GGA-PBEsol run on GaAl5Sb6 (C222) finished: V/N = 29 Å³/atom
GGA-PBEsol run on CuNb2Sb3 (P-4m2) finished: K0 = 135 GPa
HISS run on LiZn2AlSe4 (I-42m) finished: calculated band gap = 3.6 eV
PET-OMat-S (machine-learned potential) run on Hf3Te2Se (R32) finished: K0 = 117 GPa
GGA-PBEsol run on TiZrV2N4 (P3m1) finished: V/N = 11 Å³/atom
MACE-MPA-0 (machine-learned potential) run on K2CdZrO4 (I-4) (remark: doubtful: it relaxed to a cell whose proportions differ from the given one's by over 8%) finished: second-order elastic constant C44 = 18.34 GPa, Poisson's ratio (Voigt–Reuss–Hill average) = 0.344, aggregate compressional wave velocity VP = 3.164 km s⁻¹, polycrystalline transverse sound velocity = 1.543 km s⁻¹, Debye characteristic temperature from elastic data = 190.3 K
PET-OMAD-S+D3(BJ) (machine-learned potential) run on Ga5Al2P3Sb4 (R3m), at 6 GPa finished: V/N = 22 Å³/atom
HSE run on Sr4CdCuP2As2 (Pm) finished: V/N = 28 Å³/atom
PBEsol+D3(BJ) run on ordered Rb0.5K0.5F (R-3m) finished: formation energy from the elements = -3.0 eV per atom
HSE run on MoSnS4 (I-4), in the unit cell of HfSnS4 finished: calculated band gap = 0.3 eV
r²SCAN run on RbK3I4Br2Cl2 (P1) (remark: doubtful) finished: direction-averaged hole mass mh (harmonic mean) = 2.076 m_e
r²SCAN run on SrAlN (P4/nmm) finished: lowest zone-center optical phonon frequency (negative if imaginary) = 94.64 1/cm